Calculated properties

r²SCAN with HSE06 band edges predicts that interstitial O in KLi4NbO5 [P-1] has a transition level above valence band (+2/+1) of 0.60 eV, a transition level below conduction band (+2/+1) of 4.99 eV, a transition level above valence band (+1/0) of 0.66 eV, a transition level below conduction band (+1/0) of 4.93 eV, a transition level above valence band (0/-1) of 2.88 eV and a transition level below conduction band (0/-1) of 2.71 eV.
hybrid DFT (HSE06) gives Pd on the Ge site in PdGeS3 [No. 12] a transition level above valence band (+1/0) of 0.09 eV, a transition level below conduction band (+1/0) of 2.13 eV, a transition level above valence band (0/-1) of 0.96 eV, a transition level below conduction band (0/-1) of 1.26 eV, a transition level above valence band (-1/-2) of 1.94 eV and a transition level below conduction band (-1/-2) of 0.29 eV.
hybrid DFT (HSE06) gives an Al-on-Mg substitution in tilasite (CaMg(AsO4)F) a transition level above valence band (+1/-1) of 5.19 eV and a transition level below conduction band (+1/-1) of 1.13 eV.
r²SCAN with HSE06 band edges gives interstitial O in Mg3(BO3)2 [Pnnm] a transition level above valence band (+1/0) of 1.15 eV, a transition level below conduction band (+1/0) of 6.12 eV, a transition level above valence band (0/-2) of 3.49 eV and a transition level below conduction band (0/-2) of 3.78 eV.
hybrid DFT (HSE06) predicts that a missing O atom in Y4Si2O7S3 [No. 141] (Wyck. 32i, x/a = 0.12, y/b = 0.11, z/c = 0.04) (remark: further charges may be stable) has a transition level above valence band (+2/0) of 1.68 eV and a transition level below conduction band (+2/0) of 1.85 eV.
PBE0 predicts that Nb on Zr's site next to Y on Zr's site in monoclinic ZrO2 [P21/c] has a transition level above valence band (+1/0) of 0.71 eV, a transition level above valence band (0/-1) of 4.40 eV and a transition level above valence band (-1/-2) of 5.02 eV.
PBE0 predicts that a missing In atom adjacent to a Mg-on-In substitution in cubic In2O3 (remark: Mg_In–v_In(+2) can rearrange into a lower defect; the host may rearrange around Mg_In–v_In(+2); the host may rearrange around Mg_In–v_In(+1)) has a transition level above valence band (+2/+1) of 0.83 eV.
r²SCAN with HSE06 band edges predicts that a Mg-on-Na substitution in O3-NaRhO2 (remark: further charges may be stable) has a transition level above valence band (+1/0) of 2.67 eV and a transition level below conduction band (+1/0) of 0.55 eV.
DFT (r2SCAN) predicts that a Ti-on-Hf substitution adjacent to an Al-on-Hf substitution in HfZrO4 [No. 7] (ordered alloy structure) (remark: Al_Hf–Ti_Hf(+1) can rearrange into a lower defect; Al_Hf–Ti_Hf can rearrange into a lower defect; the host may rearrange around Al_Hf–Ti_Hf(+1)) has a transition level above valence band (+1/0) of 0.01 eV.
r²SCAN with HSE06 band edges predicts that an O-on-P substitution in MgSiAsP [No. 24] has a transition level above valence band (+1/0) of 0.96 eV, a transition level below conduction band (+1/0) of 0.93 eV, a transition level above valence band (0/-1) of 1.20 eV and a transition level below conduction band (0/-1) of 0.69 eV.
hybrid DFT (HSE06) predicts that a missing S atom in HgCd2S3 [No. 36] (4a position with (x, y, z) = (0, 0.17, 0.62)) (remark: further charges may be stable) has a transition level above valence band (+2/0) of 1.00 eV and a transition level below conduction band (+2/0) of 0.61 eV.
r²SCAN with HSE06 band edges gives a N-on-Te substitution in RuAsTe [No. 14] a transition level above valence band (+3/+2) of 0.59 eV, a transition level below conduction band (+3/+2) of 1.05 eV, a transition level above valence band (+2/+1) of 0.66 eV, a transition level below conduction band (+2/+1) of 0.98 eV, a transition level above valence band (+1/-1) of 0.93 eV and a transition level below conduction band (+1/-1) of 0.71 eV.